Task: estimate the DFT-r2SCAN result for ScMgZrTi [P4mm].
Answer: occupation n_3d per Sc atom 2.0, Sc 3d-band center vs. EF (occupied states) -0.99 eV, occupation n_4d per Zr atom 3.4, Zr 4d-band center vs. EF (occupied states) -1.39 eV, occupation n_3d per Ti atom 2.8 and Ti 3d-band center vs. EF (occupied states) -1.14 eV

Task: estimate the r²SCAN+rVV10 result for C18H14AuCl2PS [P-1].
Answer: occupation n_3p per S atom 4.4, occupied S 3p band centre relative to the VBM -2.18 eV, occupation n_3p per Cl atom 5.5 and occupied Cl 3p band centre relative to the VBM -1.23 eV

Task: estimate the DFT-r2SCAN result for IrPtZnAl [P4mm].
Answer: occupation n_5d per Ir atom 8.3, Ir 5d-band center vs. EF (occupied states) -3.38 eV, occupation n_5d per Pt atom 9.2, Pt 5d-band center vs. EF (occupied states) -4.15 eV, occupation n_3d per Zn atom 10 and Zn 3d-band center vs. EF (occupied states) -7.68 eV

Task: estimate the DFT-r2SCAN result for Tl2BaIrO6 [Pmn2_1].
Answer: occupation n_6s per Tl atom 1.1, Tl 6s-band center vs. EF (occupied states) -5.46 eV, occupation n_6p per Tl atom 0.7, Tl 6p-band center vs. EF (occupied states) -3.97 eV, occupation n_5p per Ba atom 5.8 and Ba 5p-band center vs. EF (occupied states) -12.15 eV

Q: What does DFT-r2SCAN give for Y3Rh5Si2 [P4/mbm]?
A: The occupation n_4d per Y atom is 2.0, the Y 4d-band center vs. EF (occupied states) is -2.60 eV, the occupation n_4d per Rh atom is 8.4, the Rh 4d-band center vs. EF (occupied states) is -2.90 eV, the occupation n_3p per Si atom is 2.7 and the Si 3p-band center vs. EF (occupied states) is -4.47 eV.

Task: estimate the r²SCAN+rVV10 result for Ag2TeS [P1].
Answer: occupation n_3p per S atom 4.7 and occupied S 3p band centre relative to the VBM -3.62 eV

Q: What does DFT-r2SCAN give for Na4Mg3H10 [I4/mmm]?
A: The occupation n_1s per H atom is 1.7 and the occupied H 1s band centre relative to the VBM is -2.07 eV.

Task: estimate the DFT-r2SCAN result for Ca2GdBiO6 [R3].
Answer: occupation n_6p per Bi atom 1.1, occupied Bi 6p band centre relative to the VBM -3.51 eV, occupation n_2p per O atom 5.1 and occupied O 2p band centre relative to the VBM -1.40 eV